Computed values

luzonite Ga<sub>0.75</sub>Al<sub>0.25</sub>As (P-43m), Bi<sub>As</sub> defect, an ordered alloy, in the growth that favours it most, with chemical potentials relative to the elements of 0 eV for Bi and -0.85 eV for As / r2SCAN with HSE06 band edges (remark: not checked against measurements) / formation energy at the VBM for charge state 0 0.58 eV / ΔH<sub>f</sub> (E<sub>F</sub> = E<sub>VBM</sub> + E<sub>g</sub>/2) 0.58 eV
amorphous oxide of In and Zn in the atomic ratio 2:1, O atom (neighbours In at 2.06 Å (which has 5 O), In at 2.09 Å (5 O), In at 2.13 Å (5 O)), defect-free, quenched sample 8 / r2SCAN ΔSCF (remark: not checked against measurements; a learned potential made the glass) / E<sub>B</sub>(O 1s) − ⟨E<sub>B</sub>(O 1s, defect-free film)⟩ -0.16 eV
a-InGaZnO (In:Ga:Zn = 1:4:1), O atom (neighbours Ga at 1.86 Å (which has 4 O), Ga at 1.87 Å (4 O), In at 2.18 Å (5 O)), defect-free, quenched sample 3, 1 eV broadening, energy scale calibrated to ZnO's measured peak / r2SCAN with half a core hole (remark: not checked against measurements; a learned potential made the glass) / O K-edge XANES peak height (absolute cross section, peak 1 of 3) 1.17 Mb / peak absorption cross section at the oxygen K edge (2nd peak out of 3) 1.27 Mb / maximum cross-section of the 3rd of 3 peaks in the O K-edge absorption spectrum 0.49 Mb
AlN (P63mc), interstitial Na at the threading screw (c-type) dislocation, Burgers vector [0001], line along [0001], lowest core structure found, one defect per 10.0 Å of line / HSE06 on r2SCAN geometries (remark: not checked against measurements) / most stable charge state at the dislocation core with the Fermi level at mid-gap -1 e / stable q (bulk site, E<sub>F</sub> − E<sub>V</sub> = E<sub>g</sub>/2) 1 e / (+1/-1) transition level above the bulk valence band maximum for the defect at the dislocation core 2.72 eV / (+1/-1) transition level above the bulk valence band maximum for the defect in bulk material 5.30 eV
W (Im-3m), kink in the step along [-111] on the (211) surface, unreconstructed, from the vicinal (15 5 8) and (15 7 10) surfaces with kinks 8.2 Å apart and terraces 10.7 and 11.7 Å wide, mean of its two sorts of kink / RPBE on rescaled PBEsol geometries (remark: the same calculation in r2SCAN+rVV10 missed its lab check; not converged with the slab's thickness or the k-mesh) / E<sub>kink</sub> 383 meV / mean thermal kink spacing x<sub>0</sub> (independent-kink estimate, 25 °C) 410000 nm / mean thermal kink spacing x<sub>0</sub> (independent-kink estimate, 200 °C) 1700 nm / mean thermal kink spacing x<sub>0</sub> (independent-kink estimate, 400 °C) 100 nm
Ir (Fm-3m), cleavage through a sheet of Ga on Ir sites in the (111) plane, 3.91 Ga per nm² or 1 per 4 primitive cells of the plane, neutral cell, cut between atomic planes 2.22 Å apart, with Ga on the relaxed surface after cleaving / DFT (r2SCAN) / Ga Bader charge 0.73 e / nearest Ga–Ir separation 2.73 angstrom / vertical position of Ga with respect to the outermost host atom (positive outward) 0.26 angstrom
amorphous In-Ga-Zn oxide (In:Ga:Zn = 1:1:2), Ga atom (bonded to 4 O; 3.97 Å from the defect) at an O vacancy (charge +2; the missing O was bonded to 1 Ga and 3 Zn; nearest metals Zn at 2.2 Å, Zn at 2.3 Å, Zn at 2.3 Å, Ga at 2.7 Å and Zn at 3.2 Å) / DFT (r2SCAN) (remark: not checked against measurements; a learned potential made the glass; without the cell's charged background, about 0.2 eV higher per unit of positive charge; with the core hole its sign may differ) / Ga 1s BE shift (initial state only) vs. mean Ga BE of the defect-free film 0.23 eV / initial-state Ga 1s core-level binding energy shift relative to the same atom in the defect-free structure 0.41 eV
the reaction AlH(CH3)2* → Al(CH3)2* + H* on Al/Ni-terminated NiAl(110) precovered with 3.2 CH2CHCH2 per nm², 0.94 nm² cell / harmonic transition-state theory on optB88-vdW//rev-vdW-DF2 (remark: the same calculation in rev-vdW-DF2 missed its lab check on clean surfaces' barriers; the layer rearranges into a lower form than its reference) / log10 of the site-normalized backward rate constant in s⁻¹ at unit coverages, 300 °C 10.1
the reaction CoCp2* → Co(cyclo[CCHCHCHCH])(Cp)* + H* on Co/Si-terminated CoSi(100) precovered with 6.4 Cl per nm², 1.56 nm² cell / harmonic transition-state theory on rev-vdW-DF2 (remark: this method missed its lab check on clean surfaces' barriers; includes a transfer of charge that depends on the cell, and is probably overstated; may be too fast, as any rise to the separated fragments isn't counted) / log₁₀ of the forward rate constant k<sub>f</sub> (s⁻¹) at 200 °C 5.4 / log₁₀ of the forward rate constant k<sub>f</sub> (s⁻¹) at 300 °C 6.6 / log₁₀ of the forward rate constant k<sub>f</sub> (s⁻¹) at 400 °C 7.4
Si (Fd-3m), interstitial Ru at the 90° Shockley partial, Burgers vector 1/6⟨112⟩, line along ⟨110⟩, glide plane (111), core structure: glide set, with the double-period reconstruction, one defect per 15.4 Å of line / DFT (r2SCAN) / d<sub>NN</sub>(Ru), bulk, q = 0 2.44 angstrom / Löwdin atomic charge on Ru in the bulk (q = 0) 0.22 e / Hirshfeld moment on the Ru atom in the bulk crystal (q = 0) 0.96 μ_B / defect-induced volume change upon relaxation in the bulk, charge 0 2.2 Å3
GaSb, Bi<sub>Ga</sub> defect / DD-RSH-CAM (remark: an unsure finite-size correction; spin-orbit coupling matters here, and is left out; a charge may not be stable) / transition level ε(+2/+1) measured from the VBM 0.08 eV / transition level ε(+2/+1) measured down from the CBM 0.93 eV
substitutional W_Al at the coincidence boundary between NiAl (110) and bcc Ta (110), one solute atom per 0.70 nm², matched at 2:3 surface cells, rotated by 0°, Ta strained by 0.1% and 0.1% / DFT-PBEsol (remark: the same calculation in r2SCAN missed its lab check; an idealized interface, with no sites tried inside the Ta; the conductor would break within itself first) / free-surface minus interface segregation energy per solute atom (Rice-Wang, negative = embrittling), with the solute on the NiAl fracture surface 0.19 eV